First-principles data

1. LiCrGeO4 (Pmc21), ion: Li, by: vacancy, directions: 1: r2SCAN+U (on a learned potential's structures, which DFT didn't relax again where its forces were small, with any size correction from that potential's own relaxations) migration barrier for Li by vacancies 0.04 eV